## bare Mo(110) versus amorphous SiO2 with 4.1 OH per nm², initial uptake of tricarbonyl(cycloheptatriene)molybdenum after the inhibitor acetylacetone (enol) (100 Pa; a full layer wherever it stays), precursor at 10 Pa
transition-state theory on r²SCAN+rVV10 (no better than guessing on published processes) results
remark: this method missed its lab check on sticking probabilities; first steps on ideal surfaces, not a film's selectivity; one patch of a glass that a learned potential made; the limits are for a further step that takes 1 s or no time; the slab has a lower form; this approach missed its lab check on selectivity; uptake on Mo(110) may be too high; uptake on SiO2 may be too low
lower bound on the base-10 logarithm of the uptake rate on Mo(110) relative to SiO<sub>2</sub> at 250 °C: -17.5
lower bound on the base-10 logarithm of the uptake rate on Mo(110) relative to SiO<sub>2</sub> at 350 °C: -15.1
upper bound of log_10(r_Mo(110)/r_SiO<sub>2</sub>), r = uptake rate, at 250 °C: -14.8
upper bound of log_10(r_Mo(110)/r_SiO<sub>2</sub>), r = uptake rate, at 350 °C: -10.8